Nb5Au (space group No. 65)
functional: DFT (LDA)
density of states within about 0.4 eV of the Fermi level: 0.944 states/eV per atom

ZrTa2Al4 (space group I4/mmm), neutral Ta vacancy, 28-atom cell
functional: DFT (LDA)
density of states within about 0.4 eV of the Fermi level: 0.531 states/eV per atom

TiCuAl2 (space group No. 8), hafnium at the titanium position, 1 out of 9
functional: DFT-HSE06
density of states within about 0.4 eV of the Fermi level: 0.489 states/eV per atom

CsCl-type VRu, calcium at the vanadium position, doped with 25% calcium
functional: DFT-PBEsol
density of states within about 0.4 eV of the Fermi level: 0.988 states/eV per atom

Sr2MgAg3Bi4 (space group No. 21), calcium at the strontium position, 1 out of 6
functional: DFT-r2SCAN
density of states within about 0.4 eV of the Fermi level: 0.141 states/eV per atom

AlB2 (space group No. 191), titanium at the aluminum position, 1 out of 24
functional: optPBE-vdW
density of states within about 0.4 eV of the Fermi level: 0.130 states/eV per atom

sudovikovite (PtSe2), neutral selenium-on-platinum antisite, 27 atoms per supercell
functional: rev-vdW-DF2
remark: doubtful
density of states within about 0.4 eV of the Fermi level: 0.344 states/eV per atom

fct CoPt, arsenic at the cobalt position, 1 out of 16
functional: DFT-r2SCAN
remark: doubtful: the cells may be in different spin or electronic states, so their differences needn't come from the stated change
density of states within about 0.4 eV of the Fermi level: 0.735 states/eV per atom
spin polarisation near the Fermi level: -60.99 %

Ti4CN3 (space group No. 65), fluorine at the nitrogen position (site 1 of 2), doped with 16.7% fluorine
functional: M06-SX
density of states within about 0.4 eV of the Fermi level: 0.206 states/eV per atom

CaLa2CBi (space group No. 123)
functional: r²SCAN+SOC
density of states within about 0.4 eV of the Fermi level: 0.484 states/eV per atom

Mg2La3Ga9 (space group No. 12)
functional: AM05
density of states within about 0.4 eV of the Fermi level: 0.373 states/eV per atom

Hf4AlGe7 (space group C2)
functional: DFT-PBEsol
density of states within about 0.4 eV of the Fermi level: 0.224 states/eV per atom

Y4PtGa3 (space group No. 1), neutral vacant gallium site (site 1 of 3), 32 atoms per supercell
functional: DFT-PBEsol
density of states within about 0.4 eV of the Fermi level: 0.848 states/eV per atom

Fe3Pt5 (space group P2/m)
functional: DFT-r2SCAN
density of states within about 0.4 eV of the Fermi level: 0.614 states/eV per atom
largest spin moment on one atom: 3.493 μB

Li2RhGa (space group No. 216)
functional: DFT-r2SCAN
density of states within about 0.4 eV of the Fermi level: 0.300 states/eV per atom

Pt3Cu5 (space group No. 166), neutral platinum-on-copper antisite (site 2 of 3), 32 atoms per supercell
functional: DFT-r2SCAN
density of states within about 0.4 eV of the Fermi level: 0.435 states/eV per atom